Computed values

tetragonal PbPr2O2 (I4/mmm, #139) / DFT-r2SCAN / incompressibility: 57 GPa
hexagonal Sc3Si5 (P-62m, #189) / r2SCAN+rVV10 / incompressibility: 104 GPa
cubic NbW3 (Fm-3m, #225) / r2SCAN+rVV10 / incompressibility: 290 GPa
orthorhombic Ba5Zn6 (Cmmm, #65) / r2SCAN+rVV10 / incompressibility: 24 GPa
In4Bi3As (P-43m) / DFT-PBEsol / incompressibility: 39 GPa
triclinic AgCu2(O2)(SO4)2 (P-1, #2) / r2SCAN+U / incompressibility: 35 GPa
orthorhombic TaPt2 (Cmcm, #63) / DFT-r2SCAN / incompressibility: 265 GPa
monoclinic SrW2O6 (C2/m, #12) / r2SCAN+U / incompressibility: 98 GPa
cubic Ca4Al6O12S (I-43m, #217) / DFT-r2SCAN / incompressibility: 95 GPa
hexagonal CaCe2N3 (P6_3/mmc, #194) / DFT-r2SCAN / incompressibility: 121 GPa
monoclinic ordered Mg0.8Zn0.2Se (P2_1, #4) / r2SCAN+rVV10 / incompressibility: 54 GPa
trigonal Ba8Ta7O24 (P3m1, #156) / DFT-r2SCAN / incompressibility: 130 GPa
MgIn2SnAs4 (I-42m) / r2SCAN+rVV10 / incompressibility: 58 GPa
cubic K2SiH6 (Fm-3m) / r2SCAN+rVV10 / incompressibility: 22 GPa
hexagonal NbCrGe (P-62m, #189) / r2SCAN+rVV10 / incompressibility: 146 GPa
orthorhombic Sc4Pd2In5 (Pbam, #55) / DFT-r2SCAN / incompressibility: 80 GPa
Li2GeSe3 (Cmc21) / DFT-r2SCAN / incompressibility: 31 GPa
trigonal CaMg2As2 (P-3m1, #164) / DFT-r2SCAN / incompressibility: 55 GPa
monoclinic Ba2Cr2Ti4O13 (C2/m, #12) / r2SCAN+U / incompressibility: 142 GPa
tetragonal LaPd8Cu4 (I4/mmm, #139) / DFT-r2SCAN / incompressibility: 154 GPa
Cs3PdF5 (P4/mbm) / r2SCAN+rVV10 / incompressibility: 29 GPa
rhombohedral Na2Sr2Cd15 (R-3m, #166) / DFT-r2SCAN / incompressibility: 45 GPa
cubic Hf3AlC (Pm-3m, #221) / DFT-r2SCAN / incompressibility: 156 GPa
tetragonal Ta4MoMn (P4/mmm, #123) / DFT-r2SCAN / incompressibility: 229 GPa